DFT results

At the r2SCAN+rVV10 level, HNMe2 adsorbed on GaN(0001), with OH on three in four of the top Ga atoms and H2O on the rest (adsorbed without dissociation, 0.95/nm²) (remark: the slab has an unscreened polarization field; the surface is metastable, as it has a lower form; at best metastable, as a reacted form is lower in r2SCAN+rVV10) shows a net QTAIM charge of the adsorbate of 0.07 e and a change in vacuum level on adsorption of -0.33 eV.
According to DD-RSH-CAM, Fe$_\text{Ge}$ in cristobalite-like GeSe$_2$ (I$\bar{4}$2d, No. 122) (remark: less sure for a partly filled d or f shell; this method missed its lab check) has a (0/-1) acceptor level above the valence band of 0.47 eV, a (0/-1) acceptor level below the conduction band of 2.40 eV, a (-1/-2) double acceptor level above the valence band of 1.93 eV and a (-1/-2) double acceptor level below the conduction band of 0.94 eV.
At the ωB97M-V//ωB97X-D3(BJ) level, gaseous AsO2(OH) (name: hydroxodioxoarsenic) shows an O 2p contribution to the hole orbital after ionisation without geometry relaxation of 97 % and an rms radius of the hole orbital for vertical ionization of 1.3 angstrom.
At the r2SCAN-D4//ωB97X-D3(BJ) level, the gas-phase dissociative electron attachment e⁻ + Zn(SiMe3)2 → Zn(SiMe3)⁻ + SiMe3 (remark: not checked against measurements) shows a 0 K thermochemical limit for the reaction of 1.78 eV.
According to DFT-PBEsol, randomly placed interstitial O atoms in Ni2Al3 (P-3m1) (3.0 per 100 lattice sites, begun on the site that a DFT search chose) (remark: the interstitials may not be on their most stable site; many interstitials left their starting site) has a density ρ of 4.86 g/cm3 and a ΔV/V$_0$ vs. the defect-free crystal with equal site count (uncertainty ≥ 0.5 percentage points) of 1.7 %.
At the binary-encounter-Bethe (BEB) theory on Hartree-Fock orbitals with an ωB97M-V threshold level, gaseous GaMe2(vinyl) (name: dimethyl(vinyl)gallium) (remark: not checked against measurements) shows a maximum of the total ionization cross section σ$_{ion}$(E) for electron collisions of 13.9 Å² and an incident electron energy at maximum ionization cross section of 73 eV.
According to TASK on r2SCAN geometries, zinc-blende SiC (3C, F-43m) with 6.25% N substitution on the Si sublattice (3.0×10²¹ dopants/cm³) (non-SOC calculation, ordered array of charge-neutral dopants, undoped r2SCAN cell parameters, dopant point group 3m) (remark: not checked against measurements; the valence band edge is ill-defined) has a calculated ⟨E⟩ − E$_v$ of the minority-spin impurity band in the bandgap of 0.32 eV, a calculated lower edge of the minority-spin impurity band in the gap relative to the VBM of -0.14 eV, a calculated top of the minority-spin in-gap impurity band relative to the VBM of 0.82 eV, a band filling of the minority-spin impurity states in the gap of 100 %, a fraction of the minority-spin in-gap impurity band localized on N of 23 % and a degree of localisation of the minority-spin in-gap impurity band on the atoms neighbouring N of 29 %.
At the transition-state theory on optB88-vdW//r2SCAN+rVV10 level, the reaction N-H* + Hf(NEtMe)4 → N-Hf(NEtMe)3* + HNEtMe (Hf(NEtMe)4 = tetrakis(ethylmethylamido)hafnium) at a full inhibitor layer of acetylacetone (enol) (bound by Hacac + NH2* → C5H7O2* + NH3; 3.4 per nm²), less one molecule per cell, on amorphous Si$_3$N$_4$ with surface densities of 4.3 NH$_2$ and 4.3 NH per nm² (A = 1.16 nm², P = 10 Pa) (remark: not checked against measurements; crowded by its periodic images; from a constrained structure, not a true saddle; its edge-sharing tetrahedra may be unusually reactive; one patch of a glass that a learned potential made; the slab has a lower form; with estimated vibrations) shows a log10 of net reaction events per site per second at 150 °C, disregarding competing reactions of -20.4, a log10 of net reaction events per site per second at 250 °C, disregarding competing reactions of -17.4 and a log10 of net reaction events per site per second at 350 °C, disregarding competing reactions of -15.3.
At the DFT (r2SCAN) level, C on O's site next to C on O's site in monoclinic HfO2 (P21/c) (charge +2, at a 3-fold site of O, C1 symmetry, atom: the other of the defect's two C, with 1 C and 3 Hf as neighbours) shows an on-site force constant along the stiffest axis (all other atoms fixed) of 83.6 eV/Å², a self-force constant along the middle principal axis with the rest of the lattice frozen of 9.42 eV/Å² and an on-site IFC (softest axis, other atoms fixed) of 6.75 eV/Å².
At the r2SCAN-D4//ωB97X-D3(BJ) level, TiS → Ti + S (gas phase) (remark: not checked against measurements; a ground state's spin is unsure) shows a 0 K bond dissociation energy of 5.54 eV.
At the ωB97M-V//ωB97X-D3(BJ) level, gaseous TaOF (name: fluorooxotantalum) (remark: spin-contaminated) shows an energy change on structural relaxation of the cation after vertical ionization of -0.12 eV and a change in anion energy upon geometry optimization from the neutral structure of -0.16 eV.
According to DD-PBE0 on HSE06 geometries, interstitial Fe in α-quartz SiO2 (P3221) (charge +1, spin 3/2, about C2 symmetry) has a spin population summed over all Fe atoms of 2.93 electrons, a spin population summed over all O atoms of 0.08 electrons and a spin population summed over all Si atoms of -0.01 electrons.
At the HSE06//r2SCAN+rVV10 level, the removal of one surface atom as SiF(g) on 4H-SiC(0001), with one H on each top Si atom, after replacing 9.2 H per nm² by F (lateral cell area of 0.98 nm²) (remark: not checked against measurements; a rebuilt layer, which a real surface needn't reach; an upper bound; on the hexagonally stacked one of this polytype's two terraces) shows an energy required for removal at the least strongly held site found, any ligands being taken from the surface of 9.49 eV.
At the HSE06 + a hydrogenic model with r2SCAN's band mass level, interstitial Na in GeSi3 (P-4m2) (an ordered alloy) (remark: a lower state may be missing; this method missed its lab check) shows a (+1/0) donor level above the valence band of 0.90 eV and a (+1/0) donor level below the conduction band of 0.03 eV.
According to HSE06+rVV10 on r2SCAN+rVV10 geometries, a single Al atom on freestanding graphene with a four-atom vacancy (one C atom and its three neighbours missing) (remark: not checked against measurements; leaving the opening costs more) has a ΔE‡ for passage through the sheet, relative to the landing site of 0.98 eV and a penetration barrier through the sheet from the most stable site of 0.85 eV.
According to DFT-PBEsol, Li$_\text{Sc}$ in L12 Al$_3$Sc (remark: not checked against measurements) has a V$_{rel}$ of -2.0 Å3, a slope of the defect formation energy versus biaxial strain in the (001) plane (tensile positive) of 18 meV/% and a slope of defect formation energy vs. axial tensile strain, uniaxial stress in the [100] direction of 7 meV/%.